Computed values

| compound | symmetry | case | method | remark | density of states within about 0.4 eV of the Fermi level [states/eV per atom] |
|---|---|---|---|---|---|
| NbRu2Al | Fm-3m | Co substituting for Ru, 1 in 16 | HSE | doubtful | 0.217 |
| MoAlB4 | Immm | - | r²SCAN | - | 0.263 |